First-principles data

V$_4$O$_5$ (I4/m, No. 87), lattice fixed to that of Ti$_4$O$_5$ | PBEsol+DMFT | largest paramagnetic-state d-shell local moment at long times: 2.122 μ_B | highest instantaneous on-site magnetic moment of the d electrons: 2.421 μ_B
GaZnRu$_2$ (I4/mmm, No. 139), lattice fixed to that of Fe$_2$ZnGa | PBEsol+DMFT | largest paramagnetic-state d-shell local moment at long times: 0.281 μ_B | highest instantaneous on-site magnetic moment of the d electrons: 1.569 μ_B | m*/m$_{band}$: 1.246
Au$_3$RuCa$_2$O$_6$ (C2/m, No. 12) | PBEsol+DMFT | largest paramagnetic-state d-shell local moment at long times: 2.501 μ_B | highest instantaneous on-site magnetic moment of the d electrons: 2.785 μ_B
SnNi$_4$Sb (P4mm, No. 99), +3% [001]/[110] shear strain | PBEsol+DMFT | largest paramagnetic-state d-shell local moment at long times: 0.087 μ_B | highest instantaneous on-site magnetic moment of the d electrons: 0.980 μ_B | m*/m$_{band}$: 1.429
Na2MnSnS4 (I-4) | PBEsol+DMFT | largest paramagnetic-state d-shell local moment at long times: 4.709 μ_B | highest instantaneous on-site magnetic moment of the d electrons: 4.740 μ_B
RhTa (Pmma, No. 51) | PBEsol+DMFT | largest paramagnetic-state d-shell local moment at long times: 0.048 μ_B | highest instantaneous on-site magnetic moment of the d electrons: 1.256 μ_B | m*/m$_{band}$: 1.034
PtCo$_4$Mo (F$\bar{4}$3m, No. 216), under biaxial strain of +3% in the (001) plane | PBEsol+DMFT | largest paramagnetic-state d-shell local moment at long times: 0.547 μ_B | highest instantaneous on-site magnetic moment of the d electrons: 1.810 μ_B | m*/m$_{band}$: 1.766
Co$_2$FeGe$_4$ (C2/m, No. 12), under biaxial strain of +0.8% in the (001) plane | PBEsol+DMFT | largest paramagnetic-state d-shell local moment at long times: 0.339 μ_B | highest instantaneous on-site magnetic moment of the d electrons: 1.666 μ_B | m*/m$_{band}$: 1.604
Co$_3$MnHf$_2$ (R$\bar{3}$m, No. 166), under biaxial strain of -1.5% in the (0001) plane | PBEsol+DMFT | largest paramagnetic-state d-shell local moment at long times: 1.512 μ_B | highest instantaneous on-site magnetic moment of the d electrons: 2.428 μ_B | m*/m$_{band}$: 2.151
CoFe7B4 (Amm2) | PBEsol+DMFT | largest paramagnetic-state d-shell local moment at long times: 1.174 μ_B | highest instantaneous on-site magnetic moment of the d electrons: 2.032 μ_B | m*/m$_{band}$: 2.140
PtV (Pm$\bar{3}$m, No. 221), lattice fixed to that of TiPt | PBEsol+DMFT | largest paramagnetic-state d-shell local moment at long times: 1.891 μ_B | highest instantaneous on-site magnetic moment of the d electrons: 2.531 μ_B | m*/m$_{band}$: 2.859
Co$_4$TaSc$_3$ (P4/mmm, No. 123) | PBEsol+DMFT | largest paramagnetic-state d-shell local moment at long times: 0.372 μ_B | highest instantaneous on-site magnetic moment of the d electrons: 1.472 μ_B | m*/m$_{band}$: 1.543
SnTiScN (P$\bar{6}$m2, No. 187) | PBEsol+DMFT | largest paramagnetic-state d-shell local moment at long times: 0.162 μ_B | highest instantaneous on-site magnetic moment of the d electrons: 1.573 μ_B | m*/m$_{band}$: 1.147
Ga$_2$Ni$_2$Se$_5$ (P$\bar{3}$m1, No. 164) | PBEsol+DMFT | largest paramagnetic-state d-shell local moment at long times: 0.354 μ_B | highest instantaneous on-site magnetic moment of the d electrons: 1.100 μ_B | m*/m$_{band}$: 1.701
Co$_3$CrTe$_4$ (P$\bar{4}$3m, No. 215) | PBEsol+DMFT | largest paramagnetic-state d-shell local moment at long times: 1.436 μ_B | highest instantaneous on-site magnetic moment of the d electrons: 2.514 μ_B | m*/m$_{band}$: 2.053
RhCs$_2$Br$_5$ (P4/mmm, No. 123) | PBEsol+DMFT | largest paramagnetic-state d-shell local moment at long times: 0.329 μ_B | highest instantaneous on-site magnetic moment of the d electrons: 1.193 μ_B | m*/m$_{band}$: 1.330
FeRuIrMgC (Pmmm, No. 47) | PBEsol+DMFT (remark: not the ground state) | largest paramagnetic-state d-shell local moment at long times: 1.928 μ_B | highest instantaneous on-site magnetic moment of the d electrons: 2.347 μ_B
Al$_2$Rh$_4$FeHg (P4/mmm, No. 123) | PBEsol+DMFT | largest paramagnetic-state d-shell local moment at long times: 3.002 μ_B | highest instantaneous on-site magnetic moment of the d electrons: 3.131 μ_B
Hg$_2$PtPd$_2$O$_8$ (C2/m, No. 12) | PBEsol+DMFT | largest paramagnetic-state d-shell local moment at long times: 0.000 μ_B | highest instantaneous on-site magnetic moment of the d electrons: 1.116 μ_B
FeCuCaGe$_2$ (I$\bar{4}$m2, No. 119) | PBEsol+DMFT (remark: not the ground state) | largest paramagnetic-state d-shell local moment at long times: 1.443 μ_B | highest instantaneous on-site magnetic moment of the d electrons: 2.123 μ_B | m*/m$_{band}$: 2.867
Sn$_2$AgNi$_3$Sb (Cm, No. 8), under biaxial strain of +3% in the (100) plane | PBEsol+DMFT | largest paramagnetic-state d-shell local moment at long times: 0.057 μ_B | highest instantaneous on-site magnetic moment of the d electrons: 0.965 μ_B | m*/m$_{band}$: 1.237
Co$_5$Pd$_2$Pt$_2$ (C2/m, No. 12) | PBEsol+DMFT | largest paramagnetic-state d-shell local moment at long times: 1.322 μ_B | highest instantaneous on-site magnetic moment of the d electrons: 1.804 μ_B | m*/m$_{band}$: 3.057
Ni$_8$Pt$_2$Fe (C2/m, No. 12) | PBEsol+DMFT | largest paramagnetic-state d-shell local moment at long times: 2.620 μ_B | highest instantaneous on-site magnetic moment of the d electrons: 2.822 μ_B
Pt$_2$Cr (Cm, No. 8) | PBEsol+DMFT | largest paramagnetic-state d-shell local moment at long times: 2.752 μ_B | highest instantaneous on-site magnetic moment of the d electrons: 3.241 μ_B